{"formula": "V2OS3", "sg": "P-1, #2", "xc": "r2SCAN+rVV10", "remark": "the magnetic order is undecided", "maximum local magnetic moment [Bohr magnetons]": 1.01, "saturation magnetization [T]": 0.24, "Fermi-level spin polarization magnitude [%]": 90, "magnetic energy difference ΔE = E_other − EFM (lowest-energy other order) [meV per magnetic atom]": 0.0}
{"formula": "Ti5Cr2C7", "sg": "P-1, #2", "xc": "r2SCAN", "maximum local magnetic moment [Bohr magnetons]": 1.65, "saturation magnetization [T]": 0.00, "Fermi-level spin polarization magnitude [%]": 0.00, "magnetic energy difference ΔE = E_other − EFM (lowest-energy other order) [meV per magnetic atom]": -37}
{"formula": "Cr3Ga", "sg": "Pm-3n, #223", "xc": "r2SCAN", "maximum local magnetic moment [Bohr magnetons]": 2.96, "saturation magnetization [T]": 0.00, "Fermi-level spin polarization magnitude [%]": 0.00, "magnetic energy difference ΔE = E_other − EFM (lowest-energy other order) [meV per magnetic atom]": -204}
{"formula": "NaCaNi2Ti8N12", "sg": "C2/m, #12", "xc": "r2SCAN", "remark": "the magnetic order is undecided", "maximum local magnetic moment [Bohr magnetons]": 0.71, "saturation magnetization [T]": 0.07, "Fermi-level spin polarization magnitude [%]": 47, "magnetic energy difference ΔE = E_other − EFM (lowest-energy other order) [meV per magnetic atom]": 0.0}